{"compound": "wurtzite GaN", "space_group": "P63mc", "system": "interstitial Ir, charge +2, spin 1/2, about Cs symmetry, nucleus: Ga with 4 N at 1.92 to 1.96 Å, 5.45 Å from the atom with the most spin", "method": "HSE", "remark": "this charge is never the stable one; the isotropic part lacks core polarization", "principal ⁶⁹Ga hyperfine value (smallest in size) [MHz]": 2.29, "principal ⁶⁹Ga hyperfine value (middle in size) [MHz]": 2.46, "principal ⁶⁹Ga hyperfine value (largest in size) [MHz]": 8.18}